formula  case  method  remark  result
bond-breaking step Ru(CH<sub>2</sub>CHCHCH<sub>2</sub>)(CO)<sub>3</sub>* → Ru(CH<sub>2</sub>CHCHCH)(CO)<sub>3</sub>* + hydrogen adatom on ruthenium (0001) with a preadsorbed NH density of 7.5 nm⁻²  1.59 nm² cell  harmonic transition-state theory on RPBE//rev-vdW-DF2  the layer has a lower arrangement that the search missed; may be too fast, as any rise to the separated fragments isn't counted  log10 of the reaction probability per collision from the gas (300 °C, if the layer doesn't block it) -14.9
Rh(acac)(CO)<sub>2</sub>* → Rh(acac)(CO)* + CO* on Rh(111) with 15.9 Zn per nm² preadsorbed  1.57 nm² cell, acac: acetylacetonate  harmonic transition-state theory on RPBE//rev-vdW-DF2  may be too fast, as any rise to the separated fragments isn't counted  log10 of the reaction probability per collision from the gas (300 °C) -16.9